Computed values

r²SCAN gives Ag5F8Lu [I-4] an electron DOS effective mass of 0.48 m_0, a NC (300 K) of 8.4e+18 cm⁻³, an energy offset of the second conduction band from the first of 4.35 eV, an effective hole mass of 5.5 m_0, a mdh* of 10 m_0 and an effective density of states for holes at room temperature of 8.4e+20 cm⁻³.

r²SCAN gives CsO4TaTl2 [Imm2] an electron effective mass along b of 0.38 m_0, an electron m* (∥ a) of 0.71 m_0 and an electron effective mass along c of 1.0 m_0.

r²SCAN gives KLiO4Y2 [Cmcm] an electron DOS effective mass of 0.94 m_0, a NC (300 K) of 2.3e+19 cm⁻³, an energy offset of the second conduction band from the first of 0.10 eV, an effective hole mass of 3.6 m_0, a mdh* of 6.9 m_0 and an effective density of states for holes at room temperature of 4.6e+20 cm⁻³.

r²SCAN predicts that Al2O8Si2Sr [P-3c1] has an electron occupation of the 3p subshell per aluminum atom of 0.7, an aluminum 3p band centre (filled states only, valence band top at zero) of -3.46 eV, an electron occupation of the 3p subshell per silicon atom of 0.9, a silicon 3p band centre (filled states only, valence band top at zero) of -3.96 eV, an electron occupation of the 2p subshell per oxygen atom of 5.2 and an oxygen 2p band centre (filled states only, valence band top at zero) of -2.38 eV.

r²SCAN predicts that WPd6Ag [P4/mmm] has a B0 of 190 GPa.

r²SCAN predicts that PbV2O6 [Pnma] has an average net Bader charge per Pb atom of 1.56 e, an average net Bader charge per V atom of 2.29 e and an average net Bader charge per O atom of -1.02 e.

r²SCAN+rVV10 predicts that As2BaHgK2 [Pmc21] has a mean Bader atomic volume of potassium of 23.2 Å3, a mean Bader atomic volume of barium of 28.2 Å3, a mean Bader atomic volume of mercury of 30.2 Å3 and a mean Bader atomic volume of arsenic of 40.6 Å3.

r²SCAN gives CaSiF6·2H2O [P21/c] a calculated minimum direct band gap of 7.63 eV.

r²SCAN+rVV10 predicts that As3K4 [Cmcm] has an electron DOS effective mass of 1.6 m_0, a NC (300 K) of 5.2e+19 cm⁻³, a CB1–CB2 separation within the CBM spin channel of 0.00 eV, an effective hole mass of 1.6 m_0, a mdh* of 1.7 m_0 and an effective density of states for holes at room temperature of 5.4e+19 cm⁻³.

r²SCAN gives CoNiZn2 [P4/mmm] a mean atomic volume of 12 Å^3/atom.

r²SCAN+U predicts that Ba3Fe2O8Y [P-3m1] has an yttrium electric field gradient (Vzz) of -5.64 ×10²¹ V/m², a quadrupole asymmetry parameter for yttrium of 0.00, an iron electric field gradient (Vzz) of -6.37 ×10²¹ V/m² and a quadrupole asymmetry parameter for iron of 0.00.

r²SCAN gives InIrLaO6 [P-31c] a magnitude of the In quadrupole coupling constant of 114 MHz, a highest zero-field quadrupole resonance frequency of the In nuclei of 18.9 MHz, an oxygen electric field gradient (Vzz) of 6.91 ×10²¹ V/m², a quadrupole asymmetry parameter for oxygen of 0.35, a magnitude of the O quadrupole coupling constant of 4.28 MHz and a highest zero-field quadrupole resonance frequency of the O nuclei of 1.25 MHz.

r²SCAN predicts that Ir2NbRh6 [C2/m] has a Nb 4d projected DOS at the Fermi level (states/eV per Nb atom) of 0.49, a Rh 4d projected DOS at the Fermi level (states/eV per Rh atom) of 1.01 and an Ir 5d projected DOS at the Fermi level (states/eV per Ir atom) of 1.10.

r²SCAN predicts that Pt7Si2Y [I4/mmm] has a spectral reflectance R(λ) at 450 nm of 54 %, a spectral reflectance R(λ) at 550 nm of 53 %, a spectral reflectance R(λ) at 633 nm of 56 % and a spectral reflectance R(λ) at 650 nm of 56 %.

r²SCAN predicts that Hf6Rh5Pd [Immm] has a mean atomic volume of 17 Å^3/atom.

r²SCAN gives GePt3Sr [I4mm] an enthalpy of formation of -0.8 eV atom⁻¹.